Computed values

Compound & Symmetry & Case & Theory & Remark & Result \\
\hline
Pd$_5$InSb & P4/mmm & - & GGA-PBEsol & - & density of states within about 0.2 eV of the Fermi level 0.192 states/eV per atom; shear modulus (Hill average) 54.05 GPa; Young's modulus (Hill average) 145.7 GPa; elastic constant C11 204.2 GPa; elastic constant C12 128.4 GPa; elastic constant C13 142.3 GPa \\
L21 YPd$_2$Sn & - & 7.5 GPa & r2SCAN+SOC & - & density of states within about 0.2 eV of the Fermi level 0.462 states/eV per atom; mean Fermi velocity 5.254 10⁵ m/s \\
Ta$_2$PtAl$_3$ & R$\bar{3}$m & - & mBEEF & - & density of states within about 0.2 eV of the Fermi level 0.410 states/eV per atom \\
Nb$_2$Ru$_2$CN & Pm & at the lattice parameters of Mo$_2$Ru$_2$CN & HSE & - & density of states within about 0.2 eV of the Fermi level 0.454 states/eV per atom \\
YZrNi$_4$Ga$_2$ & P$\bar{6}$m2 & - & LDA & - & density of states within about 0.2 eV of the Fermi level 0.661 states/eV per atom \\
NbW$_2$Pt$_3$ & P4/mmm & - & r²SCAN & - & density of states within about 0.2 eV of the Fermi level 0.691 states/eV per atom; Drude plasma energy (mean over directions) 6.031 eV; Drude plasma energy (in the basal plane) 6.435 eV; resistivity times mean free path, ρλ (mean over directions) 8.684 10⁻¹⁶ Ω m²; resistivity times mean free path, ρλ (in the basal plane) 7.631 10⁻¹⁶ Ω m² \\
B1 indium(III) arsenide & - & (001) biaxial strain, ε = +1% & HISS & - & density of states within about 0.2 eV of the Fermi level 0.466 states/eV per atom; mean Fermi velocity 8.871 10⁵ m/s; energy relative to the unstrained cell 2.054 meV/atom; mean in-plane stress, positive in tension 1.574 GPa \\
LaZrB4 & P6/mmm & - & LDA & - & density of states within about 0.2 eV of the Fermi level 0.318 states/eV per atom; shear modulus (Hill average) 176.6 GPa; Young's modulus (Hill average) 404.8 GPa; elastic constant C11 422.0 GPa; elastic constant C12 56.37 GPa; elastic constant C13 87.76 GPa \\
ScMg$_6$Y & P4/mmm & - & GGA-PBEsol & - & density of states within about 0.2 eV of the Fermi level 0.944 states/eV per atom \\
AlGeSb & P$\bar{3}$m1 & at the lattice parameters of GaGeSb & HSE12s+SOC & - & density of states within about 0.2 eV of the Fermi level 0.036 states/eV per atom \\
Ir4Cu3 & R3 & - & GGA-PBEsol & - & density of states within about 0.2 eV of the Fermi level 0.966 states/eV per atom \\
CaCuIn$_5$ & P4/mmm & - & r²SCAN & - & density of states within about 0.2 eV of the Fermi level 0.390 states/eV per atom \\
1T-titanium diselenide & - & under uniaxial strain of +2.4% in the [1$\bar{1}$00] direction & HSE12s & - & density of states within about 0.2 eV of the Fermi level 0.060 states/eV per atom \\
SrAgO$_2$ & P4/mmm & under uniaxial strain of +0.8% in the [001] direction & GGA-PBEsol & - & density of states within about 0.2 eV of the Fermi level 0.156 states/eV per atom; mean Fermi velocity 8.207 10⁵ m/s; energy relative to the unstrained cell 0.382 meV/atom; uniaxial stress, positive in tension 1.049 GPa \\
YZr$_2$Rh$_3$ & P4/mmm & - & GGA-PBEsol & - & density of states within about 0.2 eV of the Fermi level 0.801 states/eV per atom \\
CaCdSn & P6$_3$mc & at the lattice parameters of SrCdSn & vdW-DF-cx & - & density of states within about 0.2 eV of the Fermi level 0.136 states/eV per atom \\
Ti$_2$SSe$_2$Te & P3m1 & - & r²SCAN & - & density of states within about 0.2 eV of the Fermi level 0.321 states/eV per atom \\
RhB$_2$ & Pmmn & - & r²SCAN & - & density of states within about 0.2 eV of the Fermi level 0.446 states/eV per atom \\
InAgAs2 & P2/m & - & GGA-PBEsol & - & density of states within about 0.2 eV of the Fermi level 0.370 states/eV per atom; Drude plasma energy (mean over directions) 6.006 eV; resistivity times mean free path, ρλ (mean over directions) 12.66 10⁻¹⁶ Ω m² \\
BaSrZn & F-43m & - & rev-vdW-DF2 & - & density of states within about 0.2 eV of the Fermi level 1.427 states/eV per atom; mean Fermi velocity 2.950 10⁵ m/s \\
SrLaAg$_2$Ga$_2$ & P$\bar{3}$m1 & under uniaxial strain of -1.2% in the [11$\bar{2}$0] direction & MS-B86bl & - & density of states within about 0.2 eV of the Fermi level 0.847 states/eV per atom; energy relative to the unstrained cell 2.757 meV/atom; uniaxial stress, positive in tension -1.380 GPa \\
ScIrAg$_6$ & Fm$\bar{3}$m & - & WC & doubtful & density of states within about 0.2 eV of the Fermi level 0.533 states/eV per atom \\
Mn2OsSi & Pmmm & - & GGA-PBEsol & doubtful & density of states within about 0.2 eV of the Fermi level 0.574 states/eV per atom; mean Fermi velocity 2.515 10⁵ m/s; spin polarisation near the Fermi level 79.88 %; largest spin moment on one atom 2.661 μB \\
Sr$_2$Pd & I4/mmm & - & LAK & - & density of states within about 0.2 eV of the Fermi level 0.559 states/eV per atom; mean Fermi velocity 4.365 10⁵ m/s \\